DFT results

## rhombohedral Ba6Sc2W3O18 (R-3m), at 300 K
r²SCAN results
lattice thermal conductivity κ_L: 3.4 W/(m K)
isotopically pure κ_ph: 3.4 W/(m K)
phonon thermal conductivity for a grain size of 100 nm: 2.6 W/(m K)
lattice thermal diffusivity α_L: 1.4 mm²/s
constant-volume heat capacity: 2.37 MJ/(m³ K)
anharmonic phonon line width in % of frequency (heat-capacity-weighted average): 2.1

## rhombohedral NaBa3TaS6 (R-3c), at 600 K
r²SCAN+rVV10 results
lattice thermal conductivity κ_L: 0.95 W/(m K)
isotopically pure κ_ph: 0.95 W/(m K)
phonon thermal conductivity for a grain size of 100 nm: 0.80 W/(m K)
lattice thermal diffusivity α_L: 0.61 mm²/s
constant-volume heat capacity: 1.56 MJ/(m³ K)
anharmonic phonon line width in % of frequency (heat-capacity-weighted average): 6.9

## orthorhombic Ba2MgSe3 (Pnma), at 300 K
r²SCAN+rVV10 results
κ_L,a: 1.6 W/(m K)
κ_L along b: 2.5 W/(m K)
κ_L,c: 1.2 W/(m K)

## triclinic ZnAl2TeSe3 (P1), at 300 K
r²SCAN+rVV10 results
lattice thermal conductivity κ_L: 8.4 W/(m K)
isotopically pure κ_ph: 8.7 W/(m K)
phonon thermal conductivity for a grain size of 100 nm: 4.1 W/(m K)
lattice thermal diffusivity α_L: 5.6 mm²/s
constant-volume heat capacity: 1.49 MJ/(m³ K)
anharmonic phonon line width in % of frequency (heat-capacity-weighted average): 0.75

## hexagonal WMoTe2S2 (P-6m2), at 300 K
r²SCAN+rVV10 results
κ_L,a: 56 W/(m K)
κ_L along b: 56 W/(m K)
κ_L,c: 1.4 W/(m K)

## monoclinic ScSe2 (C2/m), at 600 K
r²SCAN results
κ_L,a: 2.4 W/(m K)
κ_L along b: 2.1 W/(m K)
κ_L,c: 2.7 W/(m K)

## BaB4Se7 (Pmn21), at 600 K
r²SCAN results
κ_L,a: 1.5 W/(m K)
κ_L along b: 2.0 W/(m K)
κ_L,c: 2.1 W/(m K)

## orthorhombic Co3(BO3)2 (Pnnm), at 600 K
r²SCAN+U results
κ_L,a: 3.7 W/(m K)
κ_L along b: 3.4 W/(m K)
κ_L,c: 3.4 W/(m K)

## orthorhombic GeSe2 (Fdd2), at 300 K
r²SCAN+rVV10 results
lattice thermal conductivity κ_L: 0.48 W/(m K)
isotopically pure κ_ph: 0.49 W/(m K)
phonon thermal conductivity for a grain size of 100 nm: 0.43 W/(m K)
lattice thermal diffusivity α_L: 0.36 mm²/s
constant-volume heat capacity: 1.33 MJ/(m³ K)
anharmonic phonon line width in % of frequency (heat-capacity-weighted average): 4.0

## tetragonal ordered BeSe0.5S0.5 (P-4m2), at 300 K
r²SCAN results
κ_L,a: 86 W/(m K)
κ_L along b: 86 W/(m K)
κ_L,c: 62 W/(m K)

## orthorhombic Mn2SiO4 (Pnma), at 300 K
r²SCAN+U results
κ_L,a: 2.3 W/(m K)
κ_L along b: 4.4 W/(m K)
κ_L,c: 4.8 W/(m K)

## Nb3B2 (P4/mbm), at 600 K
r²SCAN results
remark: metallic, and in good metals electrons carry most of the heat; by r2SCAN, their part is 83 W/(m K) at 300 K; the lattice part leaves out scattering by electrons, so may be too high
lattice thermal conductivity κ_L: 62 W/(m K)
isotopically pure κ_ph: 62 W/(m K)
phonon thermal conductivity for a grain size of 100 nm: 30 W/(m K)
lattice thermal diffusivity α_L: 20 mm²/s
constant-volume heat capacity: 3.05 MJ/(m³ K)
anharmonic phonon line width in % of frequency (heat-capacity-weighted average): 0.63

## orthorhombic Ni2Ge (Pnma), at 600 K
r²SCAN results
remark: metallic, and in good metals electrons carry most of the heat; by r2SCAN, their part is 33 W/(m K) at 300 K; the lattice part leaves out scattering by electrons, so may be too high
κ_L,a: 1.2 W/(m K)
κ_L along b: 1.6 W/(m K)
κ_L,c: 1.5 W/(m K)

## monoclinic CaLa2B10O19 (C2), at 600 K
r²SCAN results
κ_L,a: 3.2 W/(m K)
κ_L along b: 2.8 W/(m K)
κ_L,c: 2.3 W/(m K)

## jadeite (NaAlSi2O6) (C2/c), at 600 K
r²SCAN results
κ_L,a: 4.0 W/(m K)
κ_L along b: 4.3 W/(m K)
κ_L,c: 5.8 W/(m K)

## trigonal Mg2ZnAs2 (P3m1), at 300 K
r²SCAN results
κ_L,a: 2.1 W/(m K)
κ_L along b: 2.1 W/(m K)
κ_L,c: 1.2 W/(m K)

## CoO (R-3m), at 300 K
r²SCAN+U results
κ_L,a: 18 W/(m K)
κ_L along b: 18 W/(m K)
κ_L,c: 26 W/(m K)

## cubic MnSc2O4 (Fd-3m), at 300 K
r²SCAN+U results
lattice thermal conductivity κ_L: 18 W/(m K)
isotopically pure κ_ph: 18 W/(m K)
phonon thermal conductivity for a grain size of 100 nm: 8.7 W/(m K)
lattice thermal diffusivity α_L: 6.9 mm²/s
constant-volume heat capacity: 2.61 MJ/(m³ K)
anharmonic phonon line width in % of frequency (heat-capacity-weighted average): 1.4

## cubic Mg6HfO8 (Fm-3m), at 600 K
r²SCAN results
lattice thermal conductivity κ_L: 4.2 W/(m K)
isotopically pure κ_ph: 4.2 W/(m K)
phonon thermal conductivity for a grain size of 100 nm: 3.3 W/(m K)
lattice thermal diffusivity α_L: 1.1 mm²/s
constant-volume heat capacity: 3.68 MJ/(m³ K)
anharmonic phonon line width in % of frequency (heat-capacity-weighted average): 5.7

## genthelvite (Zn4Be3Si3O12S), at 300 K
r²SCAN results
lattice thermal conductivity κ_L: 19 W/(m K)
isotopically pure κ_ph: 20 W/(m K)
phonon thermal conductivity for a grain size of 100 nm: 6.2 W/(m K)
lattice thermal diffusivity α_L: 8.3 mm²/s
constant-volume heat capacity: 2.31 MJ/(m³ K)
anharmonic phonon line width in % of frequency (heat-capacity-weighted average): 1.1

## monoclinic VSF3 (P2_1/c), at 300 K
r²SCAN+U results
κ_L,a: 1.3 W/(m K)
κ_L along b: 2.0 W/(m K)
κ_L,c: 1.9 W/(m K)

## monoclinic NaLaCoWO6 (P2_1), at 300 K
r²SCAN+U results
κ_L,a: 3.2 W/(m K)
κ_L along b: 3.2 W/(m K)
κ_L,c: 2.4 W/(m K)

## trigonal FeGaRuO6 (P-31c), at 600 K
r²SCAN+U results
remark: metallic, and in good metals electrons carry most of the heat; the lattice part leaves out scattering by electrons, so may be too high
κ_L,a: 2.8 W/(m K)
κ_L along b: 2.8 W/(m K)
κ_L,c: 2.4 W/(m K)

## orthorhombic Ca5Ga6O14 (Cmc2_1), at 300 K
r²SCAN results
κ_L,a: 2.0 W/(m K)
κ_L along b: 2.1 W/(m K)
κ_L,c: 2.6 W/(m K)